First-principles data

According to r2SCAN, tetragonal Co₂HfSi₂ [I4/mmm, #139] ((110) in-plane biaxial strain of +2%, no out-of-plane cell relaxation) has a lowest zone-center optical phonon frequency (negative if imaginary) of 123.5 1/cm.
At the r2SCAN level, monoclinic Pt₆CdAg₃ [Pm, #6] shows an average volume per atom of 16.0 Å^3/atom.